First-principles data

When IrPdIn2 (space group Fm-3m) is calculated with r²SCAN+rVV10, with independent particles, the 193 nm k value of the film is 2.11, the n (film, λ = 193 nm) is 2.30 and the thickness giving an optical density (OD) of 3 at a wavelength of 193 nm is 49 nm. We ran r²SCAN+U on the (001) surface of LiFe2GaRh2O8 (space group P212121) and found that its surface energy is 1.56 J/m². We ran r²SCAN+rVV10 on B2 O6 Pb1 Sr1 (space group R-3, #148) and found that its magnetic moment per atom is 0.00 μB per atom. When Fe1 K1 Mn1 O4 (space group P2_1/m, #11) is calculated with r²SCAN+U (remark: the magnetic order is undecided), the maximum on-site magnetic moment is 3.95 μB, the net magnetization is 0.25 T and the energy of the lowest non-ferromagnetic order relative to the ferromagnetic state is -32 meV per magnetic atom.